a mean-field microkinetic model on optB88-vdW//rev-vdW-DF2 (worse than guessing on published processes) run on thermal atomic layer deposition of Ni2Al3 on the aluminum-terminated (10-11) surface of Ni2Al3 from Ni(TMEDA)Cl2 followed by Al(C2H5)3, doses: 10 Pa for 2 s then 100 Pa for 10 s, with 5 s purges, tmeda: tetramethylethylenediamine (remark: this model missed its lab check; the precursor already loosens a ligand as it lands; the model has no sink for the precursor's carbon, so any that stays limits growth; saturation is unsure, as dense layers rebuild the surface; the cycles deposit an excess of the co-reactant's metal, off the film's composition, with solid C favoured; the amount may depend on the film's assumed reach; the co-reactant alone keeps depositing its own metal) finished: net growth per cycle (GPC) of Al at 200 °C = 66 atoms/nm², net growth per cycle (GPC) of Ni at 200 °C = 21 atoms/nm²
RPBE on r²SCAN geometries run on HfC (Fm-3m), dissolved In, rich limits set by the pure elements or spontaneous vacancies, ignoring other compounds (remark: not checked against measurements) finished: activation energy for interstitial diffusion at equilibrium under Hf-rich conditions, referenced to the most stable site = 7.44 eV, activation energy for interstitial diffusion at equilibrium under C-rich conditions, referenced to the most stable site = 8.57 eV
optB88-vdW//rev-vdW-DF2 run on reaction Cu(hfac)2* + H* → Cu(hfac)* + Hhfac* on Al-terminated θ-CuAl2(001) precovered with 10.9 H per nm², 1.83 nm² cell, Hhfac: hexafluoroacetylacetone (enol), hfac: hexafluoroacetylacetonate (remark: the same calculation in rev-vdW-DF2 missed its lab check on clean surfaces' barriers; the surface itself rearranges; the layer rearranges into a higher form than its reference, and a lower one may exist; it may split as it lands; only an estimate, as no saddle converged) finished: E_act vs. separately adsorbed reactants = 1.11 eV
rev-vdW-DF2 run on reaction Co(cyclo[C(CHCH3)CHCHCHCH])* → Co* + cyclo[C(CHCH3)CHCHCHCH]* on Co/Si-terminated CoSi2(110) finished: breaking Co-C bond distance at the TS = 2.73 angstrom, transition-state imaginary-mode wavenumber with immobile slab atoms, sign dropped = 93 1/cm, Q_ads^TS (Bader, net) = -0.45 e, ΔZPE‡ (forward) = -0.05 eV
PBEsol on r²SCAN geometries run on hydroxylated α-Al2O3(0001), with 15.3 bridging OH per nm², then modified (OH replaced by Cl: 15.3 per nm²), recoil ejection of Al2Cl5 from the surface, Al2Cl5 recoiling as a unit along the outward normal, bound to the surface by 2 Al–Cl bonds, its Al initially 1.71 Å below the uppermost atom, 1.37 nm² supercell at 0 K (remark: not checked against measurements) finished: unrelaxed removal energy of neutral Al2Cl5 (all atoms fixed) = 4.70 eV
HSE06 run on ZnO, gold substitutional on zinc (AuZn), lowest-energy configuration for each charge state (remark: not checked against measurements) finished: trap level E_t − E_v (0/-1) = 1.54 eV, linear pressure coefficient of ε(0/-1) − E_VBM = 13 meV/GPa, pressure derivative of the (0/-1) level depth below the conduction-band minimum = 4 meV/GPa; vs observed: ZnO (P63mc): defect level above the valence band = 450 meV (for Au, acceptor, on Zn site)
r2SCAN run on amorphous gallium zinc oxide with an atomic Ga:Zn ratio of 1:2, Zn atom (bonded to 3 O; to 4 O without the defect; 2.31 Å from the defect) at an O vacancy holding two H (charge +2; as one H on metal and a hydroxyl; the missing O was bonded to 1 Ga and 3 Zn; nearest metals Ga at 1.7 Å, Zn at 2.1 Å, Zn at 2.3 Å, Zn at 2.9 Å and Ga at 3.4 Å) (remark: not checked against measurements; a learned potential made the glass; without the cell's charged background, about 0.2 eV higher per unit of positive charge; with the core hole its sign may differ) finished: Zn 1s binding energy shift in the initial-state approximation, relative to the Zn mean in the pristine film = 1.30 eV, initial-state Zn 1s core-level binding energy shift relative to the same atom in the defect-free structure = 1.01 eV
r2SCAN run on amorphous indium gallium zinc oxide with an atomic ratio of In:Ga:Zn = 2:1:1, Ga atom (neighbours O at 1.91, 1.93, 1.95 and 2.05 Å; H at 1.59 Å; nearest metal Ga at 3.00 Å; 1.59 Å from the defect) at an O vacancy holding one H (charge -1; as H on metal; the missing O was bonded to 1 In, 1 Ga and 1 Zn; nearest metals Zn at 1.5 Å, Ga at 1.8 Å, In at 2.0 Å, Ga at 2.7 Å and Zn at 3.5 Å) (remark: not checked against measurements; a learned potential made the glass; the structure isn't a minimum in HSE06; it may ionize in a larger cell; metals trap two of the electrons, and in HSE06 such forms are almost never as stable as charge +1; without the cell's charged background, about 0.2 eV higher per unit of positive charge; with the core hole its sign may differ) finished: Ga 1s binding energy shift in the initial-state approximation, relative to the Ga mean in the pristine film = -0.35 eV, initial-state Ga 1s core-level binding energy shift relative to the same atom in the defect-free structure = -0.77 eV
r2SCAN run on Ga atom dissolved interstitially in amorphous Zn2SiO4, q = +3, ensemble mean over amorphous models, lowest-energy site in each (remark: this method missed its lab check; a learned potential made the glass) finished: nearest-neighbor distance of Ga = 1.81 angstrom
B3LYP-D4/C-PCM run on transition state in the aqueous oxidation of the Si-Ge bond of SiH2(GeH3)-GeH3 (a cluster model of SiGe) by H2O2, 4 further explicit waters, etchant at 1 mol/L, one-step oxidation; at this point: Si-O forms, Ge-O forms, Si-Ge breaks, O-O breaks and 4 H transfers finished: Si(central)–Ge(leaving) bond length = 2.541 angstrom, imaginary frequency magnitude = 504 1/cm, length of the partially formed Si-O bond = 1.799 angstrom, angle of the bond being formed to the leaving-group bond = 72 °
PBE0-D3(BJ)/SMD//B3LYP-D4 with 12 explicit outer waters run on the aqueous equilibrium [Ca(C2H6O7P2)(H2O)5] + H2O ⇌ [Ca(C2H5O7P2)(H2O)6]⁻ + H⁺, ligand, in any protonation state: 1-hydroxyethane-1,1-diphosphonate (remark: the same calculation in ωB97M-V/SMD missed its lab check; the method's mean absolute error on like measurements is 2.2 log units) finished: negative base-10 logarithm of the acid dissociation constant at 25 °C = 4.6
optB88-vdW//rev-vdW-DF2 run on HI adsorbed on the Ir(111) surface precovered with 2.9 × 10^14 PF3/cm², simulation cell of 1.03 nm² in the surface plane (remark: the same calculation in rev-vdW-DF2 missed its lab check on clean surfaces) finished: surface binding energy of the adsorbate, E_b (negative if bound) = -0.82 eV
HSE06-D3(BJ)//r²SCAN+rVV10 run on clean GaP(110) surface, etch step *GaCl2 + Cl2(g) → *GaCl2-Cl + Cl (on 1 P), where Cl is shared with Ga (Cl2 splitting its Cl-Cl bond; once the site has reacted with 2 Cl2), periodic slab with a lateral area of 1.25 nm² (remark: its k-points omit Γ, so the gap may be too wide) finished: calculated energy gap E_g of the thin slab with its surface states prior to the reaction = 2.27 eV, highest occupied level of the slab relative to the vacuum level before reaction = -6.66 eV, slab LUMO energy vs. vacuum before the reaction step = -4.38 eV, calculated bandgap of the thin slab with surface states in the adsorbed-product configuration = 2.34 eV
LDA run on layered hexagonal (held flat) AlN with O on 6.25% of the anion sites and compensating vacancies on 2.08% of the cation sites, clamped to the wurtzite phase's (0001) plane at -2% biaxial strain, Al47N45O3 cell (remark: not checked against measurements) finished: total energy relative to the wurtzite-structure film = 537.8 meV per formula unit
PBEsol ΔSCF on r²SCAN+rVV10 geometries run on amorphous SiO2 with 4.1 Si-CH3 groups/nm², surface Si atom (bonded to 3 O, and to O of the adsorbate; 1.5 Å below the adsorbate-free surface's top heavy atom) beside reacted NO (turned into CH3NO (with CH3 from the slab, on Si)), adsorbate coverage of 0.69 per nm² (remark: its lab check passed, but had no case like this; one small patch, and a learned potential made the glass; other products may be lower) finished: Si 2p3/2 core ionization energy (relative to the vacuum level of the surface with no adsorbate, calibrated using one experimental peak) = 107.92 eV, Si 2p3/2 CLS relative to the substrate component = 0.08 eV
harmonic transition-state theory on r²SCAN+rVV10//rev-vdW-DF2 run on the reaction AlH(CH3)2* → AlH(CH3)* + CH3* on Al-terminated γ-TiAl(110) precovered with 7.3 I per nm², 1.37 nm² cell (remark: the same calculation in rev-vdW-DF2 missed its lab check on clean surfaces' barriers; the surface itself rearranges; the layer rearranges into a lower form than its reference; an adsorbed state may be short-lived; the layer has a lower arrangement that the search missed; the barrier may be too high, as the path starts above the reactants' lowest state; counts from the reactant's rearranged layer; the top may be too high, as its layer is in a higher form than the reactant's; the search may have missed a lower arrangement of the layer; may include a further rebuilding of the surface; no saddle was found on the path; the slab's lower magnetic state isn't used) finished: log10 of the forward rate constant in s⁻¹ at 200 °C = 3.1, log10 of the forward rate constant in s⁻¹ at 300 °C = 4.9, log10 of the forward rate constant in s⁻¹ at 400 °C = 6.2